Calculated properties

ωB97X-D3(BJ) gives the transition state (TS) of H2O(g) + Si(NH2)4(g) → NH3(g) + Si(OH)(NH2)3(g) (singlet path; second reactant: a molecular model of an amino group; surface modeled: silicon nitride) a r(H–O) for the bond being broken of 1.28 Å, a breaking-bond H-O MBO of 0.42, a r(Si–N) for the bond being broken of 1.87 Å, a breaking-bond Si-N MBO of 0.82, a length of the developing hydrogen–nitrogen bond of 1.21 Å and a Mayer bond order of the incipient H···N bond of 0.54.
r2SCAN with a full core hole gives an O atom (neighbours In at 2.07 Å (which has 5 O), In at 2.12 Å (6 O), In at 2.23 Å (5 O), In at 2.28 Å (5 O); 2.43 Å from the defect) at an O vacancy (charge +2; the missing O was bonded to 3 In; nearest metals In at 2.1 Å, In at 2.4 Å, In at 2.5 Å, Ga at 3.1 Å and Zn at 3.5 Å) in amorphous In-Ga-Zn oxide (In:Ga:Zn = 5:1:3) (1 eV broadening, energy scale calibrated to ZnO's measured peak) (remark: such values missed their lab check; a learned potential made the glass) a X-ray absorption onset E_onset at the O K edge (0.25 Mb criterion) of 531.52 eV, a centre of gravity of the oxygen K-edge X-ray absorption spectrum over 528–548 eV of 538.74 eV, an energy position of peak 1 of 4 in the O K-edge X-ray absorption near-edge structure of 532.8 eV, an O K-edge NEXAFS peak energy (2nd peak out of 4) of 535.3 eV, an O K-edge absorption peak energy (3rd of 4 peaks) of 537.5 eV and a position of the 4th of 4 absorption peaks at the O K edge of 546.9 eV.
r2SCAN with semicore states predicts that an In atom (bonded to 6 O at 2.06 to 2.40 Å) in a-InGaZnO4 (low density, 5.53 g/cc) (defect-free, quenched sample 6) (remark: such values missed their lab check, which had only other elements; a learned potential made the glass) has a C_Q(¹¹⁵In) of 226 MHz.
ωB97X-D3(BJ) gives gaseous YH(OEt)2⁻ (doublet, anion of: diethoxohydridoyttrium) an Y–H distance (center to ligand) of 2.069 Å, an Y–O distance (center to ligand) of 2.052 Å, a hydrogen–yttrium–oxygen angle of 108 deg and a θ(O–Y–O) of 111 deg.
HSE predicts that the point defect Ta_{i} in tetragonal perovskite PTO (remark: the guest may have taken a host atom's site; this charge state isn't settled) has a nearest-neighbor Ta-O distance (charge state +5) of 1.83 Å, a nearest-neighbor Ta-O distance (charge state +4) of 1.83 Å, a nearest-neighbor Ta-O distance (charge state +3) of 1.82 Å, a nearest-neighbor Ta-O distance (charge state +2) of 1.82 Å and a nearest-neighbor Ta-O distance (charge state +1) of 1.81 Å.
r²SCAN gives Cl trapped at a vacancy of Al in CoAl (Pm-3m) (Cl next to 8 Co and 1 Al) (remark: not checked against measurements; run without spin, though r2SCAN would give the crystal moments; the small cell strains the interstitial, raising its energy) an interstitial Cl–vacancy binding energy without zero-point correction (positive = attractive) of 5.49 eV and an Eb of interstitial Cl to the vacancy (with ZPE, Eb > 0 for attraction) of 5.52 eV.
ωB97X-D3(BJ) gives gaseous IrCl(OH)⁺ (singlet, cation of: chloro(hydroxo)iridium) (remark: a ground state's spin is unsure) a Hirshfeld charge on Ir of 0.62 e, a Hirshfeld charge on Cl of 0.20 e and a Hirshfeld partial charge of the OH fragment of 0.18 e.
GGA-PBEsol gives the band of the antisymmetric deformation of CH3 bonded to Si (2 modes per cell) at the reacting site after the step SiH3CH3(g) → SiH2CH3* + H* (at the two atoms of one dimer (bare Si and bare Si)) on clean Si(001)-2×1 (2.4 nm² cell) (remark: not checked against measurements; the product may have lower forms; rough, from few k-points) an in-plane IR intensity per cell (x + y) of 21 km/mol.
ωB97M-V//ωB97X-D3(BJ) gives the gas-phase dissociation Hf(NH2)(NMe2)2⁻ → Hf(NMe2)2⁻ + NH2 (remark: not checked against measurements) a fragmentation energy at 0 K of 4.47 eV.
CCSD(T)//ωB97X-D3(BJ) predicts that dissociative electron attachment to gas-phase SCl3 yielding SCl2⁻ + Cl (remark: not checked against measurements) has a thermochemical onset at 0 K of -1.40 eV.
r2SCAN+rVV10 gives SiMe3(NHSiMe3) adsorbed on Mo(110), with half a layer of O in threefold hollows (2×1) (coverage 0.89 per nm², intact) a Q_Bader(adsorbate), net of 0.03 e and an adsorption-induced work function change of -0.49 eV.
r2SCAN + T-matrix and Boltzmann transport predicts that interstitial As in BN (F-43m) (charge +3, no free-carrier scattering) (remark: this method missed its lab check on dopants that give free carriers; the defect's scattering is probably a little low) has a defect concentration at which κ_latt(300 K) is 10% below its defect-free value of 1.5e+18 per cm³ and a defect concentration at which κ_latt(300 K) is 50% below its defect-free value of 2.5e+19 per cm³.
ωB97M-V//ωB97X-D3(BJ) predicts that the gas-phase dissociation BMe2(NSi2H6)⁻ → BMe(NSi2H6) + CH3⁻ (remark: not checked against measurements; the ion is at best metastable) has a fragmentation energy at 0 K of 3.51 eV.
r2SCAN+rVV10 predicts that anatase TiO2 with 3 Ga for Ti and 3 Ta for Ti in 8 formula units (one quasi-random cell, stress-free, space group P1) (remark: not checked against measurements) has a Ti effective coordination number of 5.6, a maximum Ti displacement from the ideal position of 0.16 Å, an average Ga–ligand bond length of 1.892 Å, a shortest Ga bond length of 1.818 Å, a Ga effective coordination number of 4.4 and a maximum Ga displacement from the ideal position of 0.38 Å.
harmonic transition-state theory on RPBE//rev-vdW-DF2 gives the reaction HCOOH* → CHOH* + O* on Rh(111) precovered with 6.0 Cl per nm² (1.01 nm² cell) (remark: the reactant is unbound in this method, so this means little) a log₁₀ of the forward rate constant kf (s⁻¹) at 200 °C of -6.4, a log₁₀ of the forward rate constant kf (s⁻¹) at 300 °C of -3.2 and a log₁₀ of the forward rate constant kf (s⁻¹) at 400 °C of -1.0.
r2SCAN+rVV10 gives the reaction P-O + HF → P-F + H-O of one molecule with one P-O bond in borophosphosilicate glass with three B and two P to 14 Si (modelled as Si28B6P4O75) (at one 1.57 Å bond picked for a low transition state and for a low product, with the attacked P bonded to 4 O, and the leaving O to 1 P and 1 Si at an angle of 151° to the bond) (remark: barely checked against measurements; the glass is a bond-switching model; other bonds change too; probably about 0.2 eV too low, to judge by coupled cluster on molecules; the highest of 2 saddles; the H passes by way of another atom; a higher saddle may lie on the way) an energy of the transition state with respect to the separated reactants (free molecule and glass) of 0.31 eV and an E_act with respect to the molecule's most favorable state next to the bond of 1.01 eV.
r2SCAN + transition-state theory with r2SCAN vibrations predicts that pentamolybdenum trisilicide (Mo5Si3) (I4/mcm) (0.2 at.% excess Mo) (remark: this method missed its lab check on diffusion in compounds; a lower path may exist) has an Arrhenius activation energy of the basal-plane mass-transport diffusion coefficient of Si (not the tracer coefficient) at 300 °C of 4.97 eV, a base-10 logarithm of the in-plane (basal) diffusion coefficient of Si for net transport rather than tracer motion, in cm²/s, at 100 °C of -69.4, a base-10 logarithm of the in-plane (basal) diffusion coefficient of Si for net transport rather than tracer motion, in cm²/s, at 300 °C of -46.2, a base-10 logarithm of the in-plane (basal) diffusion coefficient of Si for net transport rather than tracer motion, in cm²/s, at 400 °C of -39.6, a basal-plane Arrhenius prefactor of the net-transport diffusivity of Si, not tracer of 0.003 cm²/s and a basal-plane activation volume ΔV* of the net-transport diffusion coefficient of Si (not the tracer coefficient) of 0.80 atomic volumes.
r2SCAN+rVV10 predicts that SiMe3(NEt2) adsorbed on hydroxylated α-Al2O3(0001), with 15.3 bridging OH per nm² (coverage 0.73 per nm², intact) (remark: not checked against measurements) has an adsorption energy (negative if bound) of -0.81 eV.
r2SCAN+rVV10 predicts that WOF4 adsorbed on α-cristobalite SiO2(101) with 4.9 single silanols per nm² (coverage 0.61 per nm², intact) has a deformation energy of the surface of 0.17 eV, an E_def(adsorbate) of 0.18 eV, an interaction energy of the deformed adsorbate and surface of -1.45 eV, a nonlocal dispersion contribution to the adsorption energy of -0.21 eV, a zero-point energy change upon adsorption (ΔZPE) of 0.02 eV and a harmonic wavenumber of the highest-frequency adsorbate mode of 1068 cm^-1.
GGA-PBEsol gives interstitial C at the coincidence interface of Si-terminated CoSi2(111) with N-terminated wurtzite AlN(000-1) (one solute atom per 1.10 nm², matched at 9:13 surface cells, rotated by 13.9°, AlN strained by 0.7% and 0.7%) (remark: the same calculation in r2SCAN missed its lab check; an idealized interface, with no sites tried inside the AlN; the conductor would break within itself first) a solute-induced change in the work of separation per solute atom in the Rice-Wang model, solute on the CoSi2 side after fracture (negative = embrittling) of 0.74 eV.
transition-state theory on rev-vdW-DF2//r2SCAN+rVV10 predicts that the reaction Si(nPr)Cl3 → SiC3H7Cl2* + Cl* (Si(nPr)Cl3 = trichloro(propyl)silane) on clean TiN(100) (1.16 nm² cell, gas at 10 Pa) (remark: this method missed its lab check on sticking probabilities; its electronic state is in doubt; with estimated vibrations) has a log₁₀ of the net reaction rate per surface site (s⁻¹) at 150 °C, side reactions ignored of -1.7, a log₁₀ of the net reaction rate per surface site (s⁻¹) at 250 °C, side reactions ignored of 0.9, a log₁₀ of the net reaction rate per surface site (s⁻¹) at 350 °C, side reactions ignored of 0.8 and a log₁₀ of the net reaction rate per surface site (s⁻¹) at 450 °C, side reactions ignored of 0.3.
optB88-vdW//rev-vdW-DF2 predicts that CHOH on the (111) surface of platinum (remark: the same calculation in rev-vdW-DF2 missed its lab check) has a ΔEf (vs. CH4(g), H2O(g), H2(g)) of 1.00 eV.
ωB97M(2)//PBE0-D3(BJ) predicts that the gas-phase reaction GeMe4 + H2O → GeMe3(OH) + CH4 (remark: not checked against measurements) has a reaction enthalpy change, ΔH_rxn (298 K) of -54.6 kJ/mol.
ωB97M-V/SMD//B3LYP-D4 gives the reaction of the F⁻ anion with SiH(GeH3)2–GeH3 (model compound for SiGe) that cleaves the Si–Ge linkage in water (3 further explicit waters, etchant at 1 mol/L, associative path) (remark: this method missed its lab check; ωB97M-V's barriers for Ge and SiGe are far above those from measured etch rates) a Gibbs free energy barrier at 25 °C (largest rise from the reactants or any preceding minimum) of 93.3 kJ/mol, a log10 of the per-bond transition state theory rate in s⁻¹ at 25 °C in 1 M etchant of -3.5 and a log k2 (Eyring, per bond, k2 in M⁻¹ s⁻¹, 25 °C, infinite dilution) of -3.5.